DFT results

| Compound | Symmetry | Functional | Psp [μC/cm2] | measured |
|---|---|---|---|---|
| tungstic oxide | Amm2 | r²SCAN, at 0 K, by one route | 68.2 | - |
| LiBiTe2 | Cm | r²SCAN+D4, at 0 K, by one route | 39.6 | - |
| ordered K0.5Na0.5NbO3 | R3 | r²SCAN+rVV10, at 0 K, by one route | 46.4 | K0.5Na0.5NbO3 (alloy, perovskite, Amm2): spontaneous polarisation = 21 μC/cm² (298 K, saturated polarization at 80 kV/cm, c-axis textured film on Pt80Ir20, P-E hysteresis loop) |
| CaSn2F6 | P1 | r²SCAN+rVV10, at 0 K, by one route | 40.9 | - |